First-principles data

| Crystal | Space group | Case | Functional | Result |
|---|---|---|---|---|
| rhombohedral ordered Sn<sub>0.5</sub>Ge<sub>0.5</sub>Se<sub>0.5</sub>Te<sub>0.5</sub> | #160 | P = 1 GPa | DD-r2SCANH | calculated band gap 0.6 eV |
| tetragonal MgCaGe | #129 | - | r2SCAN | calculated smallest direct gap 0.393 eV |